formula  space group  system  experiment  method  remark  largest single-site spin moment (m_max) [μB]
rutile vanadium(IV) oxide  -  -  -  HSE06  -  1.019
(100) Ni2 Pu2 Sn1 surface  P4/mbm, No. 127  3.5 Å slab  -  PBEsol  not the ground state; doubtful: the result may have an error that comes from the set-up or the analysis  4.834
Gd1 O1 Si1  C2/m, No. 12  -  -  r2SCAN  -  6.905
Pb3 S4 Se2 Sn3  P3m1, No. 156  neutral Pb antisite on the Se site (next to 6 Sn), 36 atoms per supercell  -  HSE06  -  0.001
(11-20) hexagonal gadox surface  P-3m1, No. 164  5.7 Å slab  -  HSE06  -  6.934
Ca1 N4 Sr2 W1  Pmn2_1, No. 31  neutral N vacancy defect (site 1 of 3), 32 atoms per supercell  -  r2SCAN  doubtful: the result may have an error that comes from the set-up or the analysis  0.036
CsNiBr3  P63/mmc  -  -  PBEsol  -  1.370
indium orthovanadate  -  film, in (001) orientation,, ~7 Å thick, outermost O replaced by S  -  PBEsol  doubtful  0.746
(110) Al5 Co1 Ir4 surface  P4/mmm, No. 123  6.3 Å slab  -  r2SCAN  doubtful  1.186
Mg1 O4 Os1  -  film, in (010) orientation,, t_film ≈ 13 Å, surface ∥ parent {110}_tet, S replacing the outermost O  -  HISS  doubtful: the result may have an error that comes from the set-up or the analysis  0.971
potassium manganese trichloride  P-1, No. 2  -  KMnCl3 (α, Pnma): ordered moment 4.6 μB (for Mn)  r2SCAN+rVV10  -  4.378
magnesium boronitride  P4/mmm, No. 123  Cu atom occupying a Mg lattice site (5-fold site), 1 out of 24  -  EV93  -  0.145